Computed values

According to r²SCAN, HfNi2Si2 in I4/mmm has an energy of formation of -0.78 eV/atom. At the r²SCAN level, Th5PSe4 in C2/m shows an energy of formation of -1.75 eV/atom. According to r2SCAN+rVV10, Na2SnSe3 in P21/c has an energy of formation of -0.92 eV/atom. According to r2SCANh, TlLa12Ag3Ge4S28 in P3 has an energy of formation of -1.78 eV/atom.